According to PBEsol, NbIr<sub>3</sub> (space group Pm-3m, no. 221) (at 7.5 GPa) has an elastic constant C44 of 290.9 GPa, a Poisson's ratio (Hill average) of 0.242, a longitudinal speed of sound in a polycrystal of 5.987 km/s, a transverse speed of sound in a polycrystal of 3.493 km/s and an elastic Debye temperature of 475.2 K.

At the r²SCAN+D3(BJ) level, Mo3ReS4Se4 (space group No. 6) ((001) biaxial strain, ε = +2.4%) shows a volume of 19.8 Å³/atom.

According to PBE, PtCu (space group Pm-3m) has a calculated band gap of 0.00 eV.

At the PBEsol level, ZnWO4 (space group P2/c) shows a mean electron effective mass of 1.37 m_e.

In the lab, unstrained SnCu (NiAs type, P63/mmc) shows a = 4.198, c = 5.096 Å (298 K). According to PBE, NiAs-type SnCu (space group P63/mmc) (+0.75% uniaxial strain along [0001]) has a lattice constant a of 4.194 Å, a lattice constant c of 5.107 Å, a density of 7.780 g/cm³, a mean distance to the nearest neighbour of 2.645 Å, a shortest distance from Sn to its first shell of neighbours of 2.737 Å and a longest distance from Sn to its first shell of neighbours of 2.737 Å.

According to r2SCAN, SrZn<sub>2</sub>N<sub>2</sub> (space group P2/m, no. 10) has a lattice constant a of 4.073 Å, a lattice constant b of 3.398 Å, a lattice constant c of 5.607 Å, a density of 5.509 g/cm³, a mean distance to the nearest neighbour of 2.094 Å and a β of the conventional cell of 106.9 °.

According to PBEsol, VSSe (space group P6<sub>3</sub>mc, no. 186) (on the lattice of MoSSe) has a net magnetic moment of 0.26 μB/atom.

According to SevenNet-0+D3(BJ) (machine-learned potential), ZnSnO2 (space group I4mm) has a shear modulus (Hill average) of 16.44 GPa, a Young's modulus (Hill average) of 46.33 GPa, an elastic constant C11 of 105.2 GPa, an elastic constant C12 of 103.6 GPa, an elastic constant C13 of 49.11 GPa and an elastic constant C33 of 151.9 GPa.